DFT results

La10Ga3Ge3 [P-62m] was studied in r2SCAN, where its Vzz(Ga) equals 4.97 ×10²¹ V/m², its Ga quadrupolar asymmetry parameter ηQ equals 0.24, its unsigned quadrupole coupling constant (QCC) of Ga equals 20.5 MHz, its position of the highest-frequency peak in the gallium NQR spectrum equals 10.4 MHz, its Vzz(Ge) equals 8.77 ×10²¹ V/m² and its Ge quadrupolar asymmetry parameter ηQ equals 0.02. Within r²SCAN+rVV10, C8H4CuN4NiS4 [P4_2/mmc] is found to have a ⟨V_Bader⟩(Cu) of 11.0 Å^3, a ⟨V_Bader⟩(Ni) of 15.5 Å^3, a ⟨V_Bader⟩(C) of 9.6 Å^3, a ⟨V_Bader⟩(N) of 12.5 Å^3, a ⟨V_Bader⟩(H) of 5.8 Å^3 and a ⟨V_Bader⟩(S) of 26.8 Å^3. Within r2SCAN, scheelite-type NaIO4 [I41/a] is found to have a me* of 0.59 m_e. Rb3CdNp2O9 [P-3m1] was studied in r2SCAN, where its average volume per atom equals 15.8 Å³/atom. Within r²SCAN+rVV10, KCeAgTe3 [P2_1/m] is found to have a mh* (∥ b) of 0.36 m_e, a hole effective mass mh* at 4° from [100] of 5.7 m_e and a hole mass 4° off the ab-plane normal of 46 m_e. CuF3 [C2/m] was studied in r²SCAN+rVV10, where its m*e (∥ layers) equals 6.3 m_e, its electron effective mass mn* (density of states) equals 13 m_e, its Nc at room temperature equals 1.2e+21 per cm³, its energy difference from the first conduction band to the next with the same spin equals 0.03 eV, its valence-band hole effective mass equals 12 m_e and its hole mass mh along the layers equals 8.2 m_e. AuGaI3Br [P1] was studied in HSE06, where its calculated band gap equals 3.03 eV. Within r2SCAN, Nb2NiGe2 [C2/m] is found to have a real dielectric function ε1(633 nm) of 5.8 and an absorptive part ε2 of the complex permittivity for 633 nm light of 24.